DFT results

r2SCAN molecular dynamics run on initially bare Al(111), then modified (added H: 14.5 per nm²), recoil ejection of AlH from the surface, kick along the outward normal to the group AlH as a whole, which has 3 Al-H bonds to the surface and whose Al lies 1.58 Å below the highest atom, 0.83 nm² cell at 0 K (remark: not checked against measurements) finished: outward kinetic energy left to the AlH4 once it has escaped (estimated after a recoil of 4.146 eV) = 0.28 eV, outward kinetic energy left to the AlH4 once it has escaped (estimated after a recoil of 4.308 eV) = 0.47 eV, outward kinetic energy left to the AlH4 once it has escaped (estimated after a recoil of 7.18 eV) = 3.37 eV